First-principles data

Ruddlesden-Popper Sr3Mo2O7; r2SCAN; largest transfer integral within the frontier d-band manifold 0.425 eV; on-site energy spread within the frontier d manifold 0.03 eV; W (frontier d-orbital bandwidth) 3.75 eV; number of dimensions spanned by the strong hopping paths 2
Li2RuNbO6 (R-3, No. 148); r2SCAN; largest transfer integral within the frontier d-band manifold 0.327 eV; on-site energy spread within the frontier d manifold 0.13 eV; W (frontier d-orbital bandwidth) 1.90 eV; number of dimensions spanned by the strong hopping paths 2
Ruddlesden-Popper Sr2MoO4; r2SCAN; largest transfer integral within the frontier d-band manifold 0.439 eV; on-site energy spread within the frontier d manifold 0.05 eV; W (frontier d-orbital bandwidth) 3.76 eV; number of dimensions spanned by the strong hopping paths 2
orthorhombic CaMoO3; r2SCAN; largest transfer integral within the frontier d-band manifold 0.412 eV; on-site energy spread within the frontier d manifold 0.18 eV; W (frontier d-orbital bandwidth) 3.19 eV; number of dimensions spanned by the strong hopping paths 3
Na2NbSe3 (P-1); r2SCAN; largest transfer integral within the frontier d-band manifold 0.751 eV; on-site energy spread within the frontier d manifold 0.05 eV; W (frontier d-orbital bandwidth) 2.09 eV; number of dimensions spanned by the strong hopping paths 0.00